DFT results

Within r2SCAN+rVV10, a B atom (bonded to 3 Cl, and to O of the surface) of intact adsorbed BCl3 on monoclinic HfO2(001) after amination, with bridge-bonded NH2 at 3.8 nm⁻² and bridge-bonded OH at 3.8 nm⁻² (coverage 0.95 × 10¹⁴ cm⁻²) (remark: the surface is metastable, as it has a lower form) is found to have a minimum bond distance r_min(B–Cl) of 1.85 Å, a longest B-Cl bond distance of 1.95 Å, a B–O bond length to the surface of 1.41 Å and a vertical distance above the highest heavy atom of the adsorbate-free surface of 1.2 Å.
Within r2SCAN+rVV10, a B atom (bonded to 3 Cl, and to N of the surface) of intact adsorbed BCl3 on amorphous Si3N4 terminated with 4.3 F and 4.3 NH per nm² (coverage 0.86 × 10¹⁴ cm⁻²) (remark: one small patch, and a learned potential made the glass; the surface is metastable, as it has a lower form) is found to have a minimum bond distance r_min(B–Cl) of 1.82 Å, a longest B-Cl bond distance of 1.86 Å, a B–N bond length to the surface of 1.58 Å and a vertical distance above the highest heavy atom of the adsorbate-free surface of 0.6 Å.